{"compound": "Li2Mn3AlO8", "space_group": "C2/m", "method": "r2SCAN+U", "volume per atom [Å^3/atom]": 9.7}
{"compound": "Cs2Te (cesium telluride)", "space_group": "Pnma", "method": "r2SCAN+rVV10", "magnetic moment per atom [μB/atom]": 0.00}